DFT results

splitting of chemisorbed or physisorbed Al(CH$_{3}$)$_{2}$Cl$_{2}$ into Al(CH$_{3}$)Cl$_{2}$* + CH$_{3}$* on aluminum-terminated θ-CuAl$_{2}$(001) by RPBE//rev-vdW-DF2 → activation energy from the adsorbed reactant 0.62 eV
HCN* → CH* + N* on the Si-terminated tetragonal WSi$_{2}$(112) surface by optB88-vdW//rev-vdW-DF2 (remark: the same calculation in rev-vdW-DF2 missed its lab check; the surface itself rearranges) → activation energy from the adsorbed reactant 0.91 eV, E$_{a}$,app (from the gas-phase reactant) -0.62 eV
BH_ads → B_ads + H_ads on the (111) surface of molybdenum by r²SCAN+rVV10//rev-vdW-DF2 (remark: the same calculation in rev-vdW-DF2 missed its lab check) → activation energy from the adsorbed reactant 0.43 eV
loss of one H atom from adsorbed BHF$_{2}$ to the W(110) surface, leaving BF$_{2}$* and H* by r²SCAN+rVV10//rev-vdW-DF2 (remark: the same calculation in rev-vdW-DF2 missed its lab check) → activation energy from the adsorbed reactant 0.25 eV, E$_{a}$,app (from the gas-phase reactant) -1.31 eV
the reaction Ru(PhEt)(chd)* → Ru(cyclo[C(CHCH3)CHCHCHCHCH])(chd)* + H* on Ru(0001) precovered with 7.5 O per nm², 1.59 nm² cell, PhEt: ethylbenzene, chd: 1,3-cyclohexadiene by optB88-vdW//rev-vdW-DF2 (remark: the same calculation in rev-vdW-DF2 missed its lab check on clean surfaces' barriers) → activation energy from the adsorbed reactant 0.45 eV, change in transition-state energy from the clean surface, with both energies relative to the gas 0.43 eV
the reaction C2H2* → CHC* + H* on Si-terminated C49-TiSi2(021) (axes a < c < b) by r²SCAN+rVV10//rev-vdW-DF2 (remark: the same calculation in rev-vdW-DF2 missed its lab check) → activation energy from the adsorbed reactant 0.59 eV, E$_{a}$,app (from the gas-phase reactant) -2.03 eV
reaction Ir(Me-amd)* → Ir* + Me-amd* on Ir(111), Me-amd: N,N'-dimethylacetamidinate by optB88-vdW//rev-vdW-DF2 (remark: the same calculation in rev-vdW-DF2 missed its lab check) → activation energy from the adsorbed reactant 0.55 eV
the reaction CH3CCHCCH3* → CH3CCHCCH2* + H* on Co/Si-terminated CoSi(100) by r²SCAN+rVV10//rev-vdW-DF2 (remark: the same calculation in rev-vdW-DF2 missed its lab check; the slab's lower magnetic state isn't used) → activation energy from the adsorbed reactant 0.39 eV
splitting of chemisorbed Al(CH$_{3}$)$_{2}$I into adsorbed Al(CH$_{3}$)$_{2}$ and an iodine adatom on Al-terminated Al$_{3}$Ta(110) by RPBE//rev-vdW-DF2 → activation energy from the adsorbed reactant 0.27 eV, E$_{a}$,app (from the gas-phase reactant) -0.40 eV
loss of one O atom from adsorbed PtO$_{2}$ to the Pt(111) surface, leaving PtO* and O* by RPBE//rev-vdW-DF2 → activation energy from the adsorbed reactant 1.16 eV, E$_{a}$,app (from the gas-phase reactant) -0.60 eV
dissociation of Al(acac)I2* into AlI$_{2}$* and acac* on Al/Ir-terminated IrAl(110), acac: acetylacetonate by RPBE//rev-vdW-DF2 (remark: the barrier may be far too high, as the path may not begin at the reactant's lowest pose; DFT didn't follow the whole path) → activation energy from the adsorbed reactant 1.01 eV, E$_{a}$,app (from the gas-phase reactant) 1.00 eV
elementary step Rh(CH$_{2}$CHCH$_{2}$)(CO)* → Rh(CO)* + CH$_{2}$CHCH$_{2}$* on RhAl(110) with mixed Al/Rh termination by r²SCAN+rVV10//rev-vdW-DF2 (remark: the same calculation in rev-vdW-DF2 missed its lab check; close to its periodic image, so may depend on the cell's size) → activation energy from the adsorbed reactant 0.99 eV
HCO* ⟶ CH* + O* at the Al-terminated (110) facet of γ-phase TiAl by rev-vdW-DF2 (remark: this method missed its lab check) → activation energy from the adsorbed reactant 0.26 eV
the reaction Mo(N(CH3)2)4* → Mo(N(CH3)2)3* + N(CH3)2* on Si-terminated tetragonal MoSi2(112) precovered with 6.1 Cl per nm², 1.65 nm² cell by rev-vdW-DF2 (remark: this method missed its lab check on clean surfaces' barriers; the surface itself rearranges; includes a transfer of charge that depends on the cell, and is probably overstated; the layer rearranges into a higher form than its reference, and a lower one may exist; the search may have missed a lower arrangement of the layer; may include a further rebuilding of the surface) → activation energy from the adsorbed reactant 1.87 eV
the reaction Ni(CH3C(CH2)CH3)(tmeda)Cl* → Ni(tmeda)Cl* + CH3C(CH2)CH3* on Al/Ni-terminated NiAl(110), tmeda: tetramethylethylenediamine by optB88-vdW//rev-vdW-DF2 (remark: the same calculation in rev-vdW-DF2 missed its lab check; further bonds break past the saddle) → activation energy from the adsorbed reactant 0.63 eV
splitting of surface-bound Mo(NH)(PF$_{3}$)$_{2}$ into surface-bound MoN(PF$_{3}$)$_{2}$ and one hydrogen adatom on the (001) face of beta-Mo$_{2}$N terminated by molybdenum and nitrogen by r²SCAN+rVV10//rev-vdW-DF2 (remark: the same calculation in rev-vdW-DF2 missed its lab check) → activation energy from the adsorbed reactant 1.26 eV
the reaction Al(EtCp)(CH3)* → Al(CH3)* + (EtCp)* on Al/Co-terminated CoAl(110) by optB88-vdW//rev-vdW-DF2 (remark: the same calculation in rev-vdW-DF2 missed its lab check) → activation energy from the adsorbed reactant 0.44 eV
loss of one Cl atom from adsorbed BCl$_{3}$ to the Rh(211) surface, leaving BCl$_{2}$* and Cl* by rev-vdW-DF2 (remark: this method missed its lab check) → activation energy from the adsorbed reactant 0.06 eV, E$_{a}$,app (from the gas-phase reactant) -1.73 eV
dissociation of adsorbed Si$_{3}$H$_{8}$ to adsorbed SiH$_{3}$SiH$_{2}$ and SiH$_{3}$ on Si-terminated TiSi(210) (lattice constants b < c < a) by RPBE//rev-vdW-DF2 (remark: an adsorbate has partly split; it probably has a faster way to split) → activation energy from the adsorbed reactant 0.33 eV
reaction CuO(iPr-amd)* → Cu(iPr-amd)* + O* on Cu(111), iPr-amd: N,N'-diisopropylacetamidinate by r²SCAN+rVV10//rev-vdW-DF2 (remark: the same calculation in rev-vdW-DF2 missed its lab check; the saddle has no imaginary mode on a rigid slab) → activation energy from the adsorbed reactant 0.79 eV
reaction BC* → B* + C* on Ru/Si-terminated CsCl-type RuSi(110) by RPBE//rev-vdW-DF2 (remark: the surface itself rearranges) → activation energy from the adsorbed reactant 1.35 eV
reaction SiH* → H* + Si* on Sc/Si-terminated ScSi(010) (axes c < a < b) by optB88-vdW//rev-vdW-DF2 (remark: the same calculation in rev-vdW-DF2 missed its lab check; the program warned about an electronic state) → activation energy from the adsorbed reactant 0.41 eV
elementary step C$_{2}$H$_{6}$* → C$_{2}$H$_{5}$* + H* on the N-terminated (10$\bar{1}$1) surface of ε-phase TaN by rev-vdW-DF2 (remark: this method missed its lab check) → activation energy from the adsorbed reactant 0.36 eV, E$_{a}$,app (from the gas-phase reactant) -0.22 eV
the reaction Al(CH3CH(CH2)CH3)(Me-amd)* → Al(Me-amd)* + CH3CH(CH2)CH3* on Al-terminated RuAl(100), Me-amd: N,N'-dimethylacetamidinate by rev-vdW-DF2 (remark: this method missed its lab check; the barrier may be far too high, as the path may not begin at the reactant's lowest pose) → activation energy from the adsorbed reactant 1.17 eV